DFT results

## LBO (LiB3O5)
DD-RSH-CAM results
calculated bandgap energy: 11.06 eV
measured: band gap 7.75 eV (298 K, direct)

## tetragonal Ti2V3N2H4 (I4/mmm, tetragonal)
GGA-PBE results
calculated bandgap energy: 0.00 eV

## ScCo (Pm-3m)
r²SCAN results
calculated bandgap energy: 0.00 eV
measured: band gap 0 eV (CsCl type, a metal, no gap)

## RbZnBr3 (Pm-3m)
r²SCAN results
calculated bandgap energy: 0.78 eV

## Tl2S3 (Cmc21)
r2SCAN+rVV10 results
calculated bandgap energy: 0.85 eV

## orthorhombic Be7BP3 (Amm2, orthorhombic)
r2SCAN+rVV10 results
calculated bandgap energy: 0.00 eV

## tetragonal PtCuZn (I4mm, tetragonal)
r²SCAN results
calculated bandgap energy: 0.00 eV

## tetragonal Cs2HgPdF6 (P4/mmm, tetragonal)
r²SCAN results
calculated bandgap energy: 1.50 eV

## monoclinic Li2MnF5 (C2/c, monoclinic)
r2SCAN+rVV10 results
calculated bandgap energy: 1.74 eV

## tetragonal NaLaO2 (I4_1/amd, tetragonal)
HSE results
calculated bandgap energy: 4.63 eV

## tetragonal W4CrGaB2 (I4/mcm, tetragonal), NM calculation
r²SCAN results
calculated bandgap energy: 0.00 eV

## RbLiSe (P4/nmm)
HSE results
calculated bandgap energy: 3.38 eV

## rhombohedral PtI2 (R-3, rhombohedral)
HSE results
calculated bandgap energy: 2.04 eV

## monoclinic NaMnSe2 (Pm, monoclinic)
r2SCAN+rVV10 results
calculated bandgap energy: 0.32 eV

## rhombohedral Cu2TcCl6 (R-3, rhombohedral)
HSE results
calculated bandgap energy: 1.87 eV

## Ba2CuO2Cl (R-3m)
r2SCANh results
calculated bandgap energy: 3.50 eV

## 4H-SiC
r2SCANh results
calculated bandgap energy: 3.20 eV
measured: band gap 3.23 eV (4H, approximate)

## CmBO3 (P21/m)
HSE results
calculated bandgap energy: 5.58 eV

## monoclinic BaTe2 (C2/c, monoclinic)
HSE results
calculated bandgap energy: 0.99 eV

## monoclinic TiSiP2N6 (C2/c, monoclinic)
DD-r2SCANH results
calculated bandgap energy: 2.69 eV

## monoclinic Pb2VO3F3 (Cm, monoclinic)
HSE results
calculated bandgap energy: 3.73 eV

## orthorhombic KIBr2 (Pnma, orthorhombic)
G0W0 with spin-orbit coupling results
calculated bandgap energy: 3.79 eV

## tetragonal MgAl2SiAs4 (I-4, tetragonal)
HSE results
calculated bandgap energy: 1.80 eV

## WReCo2B2 (Pmc21)
r²SCAN results
calculated bandgap energy: 0.00 eV